{"compound": "HfZrO4", "space_group": "Pc", "system": "C on O's site next to Y on Hf's site, polar orthorhombic phase, Hf and Zr in alternate (001) planes, charge -1, on the O site with 2 Hf at 2.12 to 2.24 Å and 2 Zr at 2.15 to 2.26 Å", "method": "r2SCAN", "remark": "such values missed their lab check", "initial-state O 1s core-level shift ΔEB with respect to the perfect crystal for the atom at 2.3 Å from the defect centre [eV]": -0.17, "initial-state O 1s core-level shift ΔEB with respect to the perfect crystal for the atom at 2.4 Å from the defect centre [eV]": -0.35, "initial-state O 1s core-level shift ΔEB with respect to the perfect crystal for the atom at 2.6 Å from the defect centre [eV]": -0.34, "initial-state O 1s core-level shift ΔEB with respect to the perfect crystal for the atom at 2.7 Å from the defect centre [eV]": 1.40, "initial-state O 1s core-level shift ΔEB with respect to the perfect crystal for the atom at 2.8 Å from the defect centre [eV]": 0.01, "initial-state O 1s core-level shift ΔEB with respect to the perfect crystal for the atom at 2.9 Å from the defect centre [eV]": -0.40}